{"compound": "NiZrF6", "space_group": "Fm-3m", "system": "-0.75% biaxial strain in the (001) plane", "method": "AM05+U", "largest spin moment on one atom [μB]": 1.853}
{"compound": "Zn5S2Se2Te", "space_group": "I-4m2, no. 119", "method": "PBEsol", "bulk modulus [GPa]": 66}
{"compound": "PtGeSi", "space_group": "P4/nmm, no. 129", "method": "PBEsol", "elastic constant C33 [GPa]": 164.2, "elastic constant C44 [GPa]": 13.67, "Drude plasma energy (mean over directions) [eV]": 5.778, "Drude plasma energy (in the basal plane) [eV]": 5.682, "Drude plasma energy (along c) [eV]": 5.965, "resistivity times mean free path, ρλ (mean over directions) [10⁻¹⁶ Ω m²]": 12.27}
{"compound": "ScGa2AsS3", "space_group": "Cm, no. 8", "method": "r2SCAN", "mean electron effective mass [m_e]": 0.41}
{"compound": "copper gallium sulfide CuGa2S4", "space_group": "I-4, no. 82", "method": "r2SCAN+rVV10", "calculated band gap [eV]": 0.00}
{"compound": "Cu2SrGeS2Se2", "space_group": "C2, no. 5", "method": "r2SCAN", "volume [Å³/atom]": 22.6}
{"compound": "magnesium lithium gallium sulfide Mg2LiGaS4", "space_group": "I-42m, no. 121", "method": "PET-MAD-S 1.6 (machine-learned potential)", "remark": "without LO-TO splitting", "highest zone-center phonon frequency [cm-1]": 358}
{"compound": "BeMgSi2As4", "space_group": "I-4, no. 82", "method": "PET-OMAD-S (machine-learned potential)", "volume [Å³/atom]": 21.1}
{"compound": "Ag2InGaO4", "space_group": "R-3m", "system": "2 + 2 superlattice", "method": "HSE06", "calculated band gap [eV]": 1.70}
{"compound": "Al2SrPo4", "space_group": "I422, no. 97", "method": "PBEsol", "formation energy [eV/atom]": -0.55}
{"compound": "SrCaAgAs", "space_group": "F-43m", "method": "PBEsol", "remark": "without LO-TO splitting", "highest zone-center phonon frequency [cm-1]": 158}
{"compound": "Al4P2AsSb", "space_group": "P3m1, no. 156", "method": "PBEsol", "bulk modulus [GPa]": 72}
{"compound": "Pd-Al-In compound Pd2AlIn3", "space_group": "Pn-3m, no. 224", "method": "r2SCAN", "volume [Å³/atom]": 20.8}
{"compound": "titanium carbide Ti3C", "space_group": "R-3c, no. 167", "method": "mBEEF", "formation energy [eV/atom]": -0.48}
{"compound": "Ti-Pt compound Ti3Pt4", "space_group": "I4/mmm, no. 139", "system": "uniaxial strain ∥ [100]: -0.8%", "method": "r2SCAN", "remark": "without LO-TO splitting", "highest zone-center phonon frequency [cm-1]": 272}
{"compound": "Zn-Sc-Sn compound Zn2ScSn", "space_group": "P4/mmm, no. 123", "method": "LDA", "formation energy [eV/atom]": -0.43}